Simulation summary

Q: What does r2SCAN give for Sn2AsS (R-3m)?
A: The states at the Fermi level is 0.49 per eV per atom.

Q: What does r2SCAN give for Mg2Hf2Pt3 (R-3m)?
A: The states at the Fermi level is 0.32 per eV per atom.